Calculated properties

1. NaNbSe2 (P-6m2): GGA-PBEsol ΔHf -1.05 eV per atom
2. double perovskite Ca2LaNbO6: r²SCAN ΔHf -3.35 eV per atom
3. LaPdPb (P-6m2, no. 187): r²SCAN ΔHf -0.83 eV per atom
4. Y3GeC (Pm-3m, no. 221): TM ΔHf -0.64 eV per atom
5. Rb2CdGe (Cmcm, no. 63): HSE ΔHf -0.11 eV per atom
6. C14H14N4Se4 (P-1, no. 2): r2SCAN+rVV10 (remark: doubtful: it includes the strain energy of another functional's geometry) ΔHf 0.08 eV per atom
7. YPt2P2 (P4/nmm): SCAN (remark: doubtful: it includes the strain energy of another functional's geometry) ΔHf -1.12 eV per atom
8. Co2Pt2PdNi (P4mm, no. 99): BLYP (remark: doubtful: it includes the strain energy of another functional's geometry) ΔHf 0.05 eV per atom
9. NaTbTe2 (R-3m, no. 166): GGA-PBEsol ΔHf -1.29 eV per atom
10. InGeP (Cm, no. 8): GGA-PBEsol ΔHf 0.10 eV per atom
11. Na2SrSnSe4 (I-42m, no. 121): WC ΔHf -1.14 eV per atom
12. BaSrPb2Se4 (P2/m, no. 10): SOGGA ΔHf -1.24 eV per atom